| Compound | Symmetry | Case | Functional | Remark | Result |
|---|---|---|---|---|---|
| amorphous In2O3 | - | In atom (bonded to 6 O; 3.18 Å from the defect) at interstitial H (charge -1; as a hydroxyl; nearest metals In at 2.7 Å, In at 2.8 Å, In at 2.9 Å, In at 3.2 Å and In at 3.7 Å) | r²SCAN | not checked against measurements; a learned potential made the glass; metals trap two of the electrons, and in HSE06 such forms are almost never as stable as charge +1; without the cell's charged background, about 0.2 eV higher per unit of positive charge; with the core hole its sign may differ | In 1s XPS binding energy shift (initial-state approximation) referenced to the mean of all In sites in the defect-free film 0.23 eV; defect-induced initial-state shift in the In 1s binding energy of the same atom 0.26 eV |
| AlMo3 | No. 223 | vacancy-assisted Ga migration, starting from Ga on Mo's site and a vacancy of Mo, whose lowest pair has Ga moved to Al's site, rich limits set by the pure elements or spontaneous vacancies, ignoring other compounds | r²SCAN | this method missed its lab check; an upper bound; diffusion in real samples may be far faster | Ea for diffusion, equilibrium cv, Mo-rich 5.57 eV; Ea for diffusion, equilibrium cv, Al-rich 5.23 eV |